Computed values

We ran r²SCAN+rVV10 on HfCl4 adsorbed on a full inhibitor layer of pivalic acid (bound by tBuCOOH + OH* → C5H9O2* + H2O; 3.3 per nm²) on amorphous HfO2 with 6.7 OH per nm² (1.19 nm² cell) (remark: it binds more strongly between the inhibitors; one patch of a glass that a learned potential made) and found that its d_min(Hf_molecule–H_inhibitor) is 3.29 Å, its height of the precursor Hf atom above the topmost heavy atom of the undisturbed layer is 0.7 Å and its adsorbate net charge from Bader analysis is 0.01 e. When MoCl5 adsorbed on a full inhibitor layer of isopropanol (bound by iPrOH → C3H7O* + ½ H2; 5.0 per nm²), less one molecule per cell, on clean TiN(100) surface (1.78 nm² supercell) is calculated with optB88-vdW//r²SCAN+rVV10 (remark: not checked against measurements), the adsorption energy of the intact molecule, negative when bound is -3.22 eV.